{"compound": "InAl4As2Sb3", "space_group": "Cm", "method": "r²SCAN", "lowest optical phonon at the zone centre (negative if imaginary) [cm⁻¹]": 45.47}